First-principles data

Calculations on a (001) film of NbRhPt3 (about 8 Å thick ({110} on the underlying tetragonal axes)) with PBEsol yield a N(E) within ~0.2 eV of E_F of 0.816 states/eV per atom.

Calculations on a (1 0 1)-oriented Ga2HfZr2 surface (P4/mbm, No. 127) (11.5 Å film) with MS-PBEl yield a N(E) within ~0.2 eV of E_F of 0.996 states/eV per atom.

With HSE06, we obtain for IrLa3Ni2Zn3 (P-62m, No. 189) a N(E) within ~0.2 eV of E_F of 0.513 states/eV per atom.

With optPBE-vdW, we obtain for AlSb2Sr6 (P-62m, No. 189) a N(E) within ~0.2 eV of E_F of 0.840 states/eV per atom.